First-principles data

Crystal & Symmetry & Case & Theory & Remark & Work function Φ [eV] \\
\hline
orthorhombic OsGa2(001) & Fddd, #70 & 8.7 Å thin film & PBEsol & - & 4.65 \\
tetragonal LaIr2GaGe(100) & P4/nmm, #129 & 12.6 Å thin film & PBEsol & - & 3.86 \\
hexagonal Ti3Co2Cu3(10-10) & P-62m, #189 & 11.2 Å thin film & r²SCAN+rVV10 & - & 4.00 \\
monoclinic TaSn3S4Se4 & Pm, #6 & two-dimensional (2D) nanosheet, thickness of 2 layers & rVV10 & doubtful & 5.67 \\
Mg3Y3Pd2Au & - & thin (10-10)-oriented layer, thickness t ≈ 13 Å (ordered-cell indices), Sc substitution at the outermost Y sites & LDA & - & 3.54 \\
orthorhombic Zr6C2O(010) & Pnnm, #58 & 8.5 Å thin film & r2SCAN & - & 2.95 \\
cubic NbRuNiAl(110) & F-43m, #216 & 8.6 Å thin film & BLYP & - & 3.69 \\
Sc6FeSe2 & P-62m & (10-10) surface, 6.3 Å film & vdW-DF3-opt2 & - & 3.38 \\